{"formula": "Ta2Rh2In", "sg": "I4/mmm", "xc": "r2SCAN", "E_form [eV per atom]": -0.48}